{"formula": "corundum (Al2O3)", "case": "bismuth at the aluminum position, charge -1, spin 1/2, about C3 symmetry, nucleus: Al with 6 O at 1.88 to 1.99 Å, 3.2 Å from the atom with the most spin", "xc": "r2SCAN on HSE06 geometries", "remark": "the isotropic part lacks core polarization", "isotropic ²⁷Al hyperfine coupling a [MHz]": 1.21, "axial ²⁷Al hyperfine coupling b (A∥ = a + 2b) [MHz]": 2.14}
{"formula": "wurtzite AlN", "sg": "P63mc", "case": "Ge on Al's site next to Ti on Al's site, charge -1, spin 1/2, about Cs symmetry, nucleus: Al with 4 N at 1.88 to 1.90 Å, 3.05 Å from the atom with the most spin, mean of 2 alike", "xc": "r2SCAN on HSE06 geometries", "remark": "the isotropic part lacks core polarization", "isotropic ²⁷Al hyperfine coupling a [MHz]": 10.9, "axial ²⁷Al hyperfine coupling b (A∥ = a + 2b) [MHz]": -0.40}